DFT results

Q: What does HSE06 on r2SCAN geometries give for an O atom (bonded to 1 Ga and 3 Zn; 2.42 Å from the defect) at interstitial H (charge +1; as a hydroxyl; nearest metals Zn at 2.3 Å, Zn at 2.4 Å, Ga at 2.5 Å, Zn at 2.6 Å and Ga at 2.7 Å) in amorphous In-Ga-Zn oxide (In:Ga:Zn = 1:3:6) (remark: such values missed their lab check; a learned potential made the glass; the sign means little, as η is near 1)?
A: The nuclear quadrupole coupling constant C_Q of ¹⁷O is 2.77 MHz.

Q: What does LAK on r2SCAN geometries give for an O atom (bonded to 2 Ga and 2 Zn; to 2 Ga and 1 Zn without the defect; 3.83 Å from the defect) at an O vacancy with one H 2.2 Å away (charge -1; as H on metal; the missing O was bonded to 2 Ga and 1 Zn; the metals nearest to the vacant site are Ga at 1.6 Å, Zn at 1.7 Å, Ga at 2.7 Å, Zn at 3.1 Å and Zn at 3.2 Å) in a-In–Ga–Zn–O with cation ratio In:Ga:Zn = 1:1:2 (remark: such values missed their lab check; a learned potential made the glass; metals trap two of the electrons, and in HSE06 such forms are almost never as stable as charge +1; includes a lasting rearrangement of the glass)?
A: The nuclear quadrupole coupling constant C_Q of ¹⁷O is -2.56 MHz.

Q: What does r2SCAN give for an O atom (bonded to 4 In; to 3 In without the defect; 3.41 Å from the defect) at an O vacancy with one H 4.2 Å away (charge -1; as H on metal; the missing O was bonded to 2 In and 2 Ga; the metals nearest to the vacant site are In at 1.6 Å, Zn at 1.8 Å, Ga at 1.9 Å, Ga at 3.1 Å and Ga at 3.6 Å) in amorphous In-Ga-Zn oxide (In:Ga:Zn = 2:3:1) (remark: such values missed their lab check; a learned potential made the glass; it may ionize in a larger cell; metals trap two of the electrons, and in HSE06 such forms are almost never as stable as charge +1)?
A: The nuclear quadrupole coupling constant C_Q of ¹⁷O is 2.76 MHz and the asymmetry ηQ of the quadrupole coupling tensor is 0.78.

Q: What does HSE06 on r2SCAN geometries give for an O atom (bonded to 3 Ga at 1.86 to 1.93 Å) in amorphous Ga-Zn-O with Ga:Zn = 5:1 (defect-free, quenched sample 6) (remark: such values missed their lab check; a learned potential made the glass)?
A: The nuclear quadrupole coupling constant C_Q of ¹⁷O is 6.49 MHz.